First-principles data

crystal & space group & theory & maximum on-site magnetic moment [μB] & magnetization [T] & energy gain of the FM state over the most stable alternative spin configuration [meV per magnetic atom] \\
\hline
CuGe2O5 & Pnma & HSE06 hybrid DFT & 0.77 & 0.00 & -3 \\